First-principles data

ScZr3Ru4 (Pmmm, No. 47) / r²SCAN / wavelength of the reflectance dip 460 nm / reflectance at the local minimum of the reflection spectrum 46 %
Mg2HfZr3N6 (C2/m, No. 12) / r²SCAN / wavelength of the reflectance dip 580 nm / reflectance at the local minimum of the reflection spectrum 7 %
Pd2PtSn4 (R-3m, No. 166) / r²SCAN / wavelength of the reflectance dip 650 nm / reflectance at the local minimum of the reflection spectrum 57 %
SrMgPtAg (R3m, No. 160) / r²SCAN / wavelength of the reflectance dip 450 nm / reflectance at the local minimum of the reflection spectrum 42 %
Rh2HfAl (I4/mmm, No. 139) / r²SCAN / wavelength of the reflectance dip 440 nm / reflectance at the local minimum of the reflection spectrum 36 %
ZrTa5 (Cmmm) / r²SCAN / wavelength of the reflectance dip 520 nm / reflectance at the local minimum of the reflection spectrum 37 %
Pr2Co6Al19 (C2/m, No. 12) / r²SCAN / wavelength of the reflectance dip 460 nm / reflectance at the local minimum of the reflection spectrum 50 %
Y3ZnAl3Ge2 (P-62m, No. 189) / r²SCAN / wavelength of the reflectance dip 560 nm / reflectance at the local minimum of the reflection spectrum 53 %
Sc4RhPd3 (P4/mmm, No. 123) / r²SCAN / wavelength of the reflectance dip 430 nm / reflectance at the local minimum of the reflection spectrum 22 %
Sr2PdPtN2 (Pmmm) / r²SCAN / wavelength of the reflectance dip 460 nm / reflectance at the local minimum of the reflection spectrum 24 %
Y2Rh3Zn (R-3m, No. 166) / r²SCAN / wavelength of the reflectance dip 650 nm / reflectance at the local minimum of the reflection spectrum 55 %
Ba2YO4 (I4/mmm) / r²SCAN / wavelength of the reflectance dip 480 nm / reflectance at the local minimum of the reflection spectrum 5 %
Ti6Ir2N (C2/m, No. 12) / r²SCAN / wavelength of the reflectance dip 440 nm / reflectance at the local minimum of the reflection spectrum 43 %
Mg5CuZn4 (P4/mmm, No. 123) / r²SCAN / wavelength of the reflectance dip 500 nm / reflectance at the local minimum of the reflection spectrum 77 %
SrCuBiSb (P4/nmm, No. 129) / r2SCAN+rVV10 / wavelength of the reflectance dip 480 nm / reflectance at the local minimum of the reflection spectrum 21 %
Nb3S4 (P63/m, No. 176) / r²SCAN / wavelength of the reflectance dip 620 nm / reflectance at the local minimum of the reflection spectrum 39 %